LaRu (P6_3/mmc), (11-20) slab, thickness t = 7.3 Å / HSE06 / work function φ 3.13 eV
In4GeS3 (I4/mmm), (100) surface, 13.9 Å film / HSE06 / work function φ 4.08 eV
Zr2PdAl, (110) film, about 11 Å thick / r2SCAN / work function φ 3.90 eV
Ti2In3 (P4/m), (100) surface, 10.1 Å film / r2SCAN / work function φ 4.12 eV
WTi3C4 (I4/mmm), (100) surface, 10.7 Å film / HSE06 / work function φ 3.79 eV
CaPtGa2 (Cmcm), (010) slab, thickness t = 15.1 Å / rMS-RPBEl / work function φ 2.60 eV
ZrTiSe2Te2, As substituting for Te (site 4 of 4) in a sheet, 1 in 12 / PBEsol / work function φ 5.14 eV
Sr2CuSi (R3m), (11-20) slab, thickness t = 10.4 Å / r2SCAN / work function φ 2.83 eV
TaNb8 (I4/mmm), (100) slab, thickness t = 4.9 Å / r2SCAN+SOC / work function φ 3.58 eV
AuAsTe (Cm), (010) slab, thickness t = 10.0 Å / r2SCAN / work function φ 4.78 eV
Y4PdZn2Al (R-3m), (10-10) slab, thickness t = 4.3 Å / LDA / work function φ 2.63 eV
Sr3PdSn3Bi2, (10-10)-oriented slab, ca. 14 Å thick, in the ordered crystal's own setting, outermost Sr sites occupied by Ba / HSE06 (remark: doubtful) / work function φ 2.51 eV